Calculated properties

formula & space group & case & method & computed E$_{g}$ [eV] & observed \\
\hline
VFeSb & P6$_{3}$/mmc & -1.5% axial strain in the [1$\bar{1}$00] direction & HISS & 0.00 & - \\
Cr3Si-type Mo$_{3}$Sn & - & ε$_{biax}$ = -2% in the (001) plane & HSE06 & 0.00 & - \\
CsKS & F$\bar{4}$3m & - & DD-RSH-CAM & 4.05 & - \\
AlGe$_{2}$Sb & I$\bar{4}$2d & (001) in-plane biaxial strain of +1.6%, no out-of-plane cell relaxation & HISS & 0.94 & - \\
CuPtCd$_{4}$ & P4/mmm & - & r2SCAN+SOC & 0.00 & - \\
Ni$_{6}$SiAs & P4/mmm & in the Ni$_{6}$SiSb lattice & HISS & 0.00 & - \\
RbCsAg$_{3}$AuAs$_{2}$ & Cm & - & PBEsol & 0.60 & - \\
MgCdS2 & Pmmn & - & r2SCAN+D4 & 1.77 & - \\
yttrium monoaluminate & R$\bar{3}$c & - & PBEsol+U & 5.05 & - \\
Ba2Te2SeS & P1 & +1.2% biaxial strain in the (001) plane & MS0 & 0.48 & - \\
silicon(IV) oxide & I$\bar{4}$ & - & HISS & 8.40 & SiO2 (amorphous, fused silica): band gap 9.0 eV (298 K) \\
GeAsSe & Pnna & - & DD-r2SCANH & 2.30 & - \\